| Compound | Symmetry | Functional | Result |
|---|---|---|---|
| Sr2Zn3InGa4 | P-4m2 | DFT-r2SCAN | bare Drude plasma energy 5.42 eV; minimum unscreened plasma energy over polarizations 4.44 eV; lowest bulk plasmon energy 12.16 eV; opaque-surface solar absorptance α_sol 39 %; luminous transmittance T_lum for a 10 nm thin film 21 %; spectral width of the hyperbolic regime 0.00 eV |
| orthorhombic Ba₂Pt₅Cu₅ | Pmmm | DFT-r2SCAN | bare Drude plasma energy 3.68 eV; minimum unscreened plasma energy over polarizations 3.27 eV; lowest bulk plasmon energy 22.01 eV; opaque-surface solar absorptance α_sol 45 %; luminous transmittance T_lum for a 10 nm thin film 19 %; spectral width of the hyperbolic regime 0.00 eV |
| rhombohedral Mg₄ZrTa₃N₈ | R-3m | DFT-r2SCAN | bare Drude plasma energy 4.71 eV; minimum unscreened plasma energy over polarizations 2.77 eV; lowest bulk plasmon energy 2.02 eV; extent of the optically clear region above the plasmon energy 0.84 eV; opaque-surface solar absorptance α_sol 51 %; luminous transmittance T_lum for a 10 nm thin film 94 % |
| orthorhombic Zr₂Ag₃In₃ | Pmmm | DFT-r2SCAN | bare Drude plasma energy 3.66 eV; minimum unscreened plasma energy over polarizations 3.31 eV; lowest bulk plasmon energy 12.16 eV; opaque-surface solar absorptance α_sol 47 %; luminous transmittance T_lum for a 10 nm thin film 32 %; spectral width of the hyperbolic regime 0.00 eV |
| LaFe2Si | R-3m | DFT-r2SCAN | bare Drude plasma energy 3.58 eV; minimum unscreened plasma energy over polarizations 1.17 eV; lowest bulk plasmon energy 13.85 eV; Q_LSP (−ε′/ε″) at 633 nm 0.03; opaque-surface solar absorptance α_sol 45 %; luminous transmittance T_lum for a 10 nm thin film 22 % |
| Ca2PdAu3 | Pmm2 | DFT-r2SCAN | bare Drude plasma energy 5.03 eV; minimum unscreened plasma energy over polarizations 4.38 eV; lowest bulk plasmon energy 8.39 eV; opaque-surface solar absorptance α_sol 45 %; luminous transmittance T_lum for a 10 nm thin film 42 %; spectral width of the hyperbolic regime 0.00 eV |
| rhombohedral BaCa₃Al₈ | R3m | DFT-r2SCAN | bare Drude plasma energy 4.85 eV; minimum unscreened plasma energy over polarizations 4.57 eV; lowest bulk plasmon energy 12.40 eV; Q_LSP (−ε′/ε″) at 633 nm 0.42; opaque-surface solar absorptance α_sol 34 %; luminous transmittance T_lum for a 10 nm thin film 25 % |
| tetragonal WCrIr₂ | I4/mmm | DFT-r2SCAN | bare Drude plasma energy 5.28 eV; minimum unscreened plasma energy over polarizations 4.75 eV; opaque-surface solar absorptance α_sol 38 %; luminous transmittance T_lum for a 10 nm thin film 13 %; spectral width of the hyperbolic regime 0.00 eV; mean interband ε″ (800–2500 nm) 39 |